Computed values

| Compound | Case | Theory | Remark | E(initial) w.r.t. isolated passivated site (q = 0) + gas-phase H₂S [eV] | Saddle-point energy measured from the neutral passivated site and a gas-phase H₂S molecule at infinite separation [eV] | Relative energy of the final state (zero = neutral passivated site alone + H₂S gas) [eV] |
|---|---|---|---|---|---|---|
| a Si dangling bond (backed by three O) near the interface of SiO2 on Si(001) (model 2) | 2.6 Å into the amorphous SiO2 from interface 1, total charge 0, reaction: Si-H + H2S → Si-SH + H2 | DFT-r2SCAN | one path at one site in one model; not checked against measurements | -0.04 | 2.47 | 0.21 |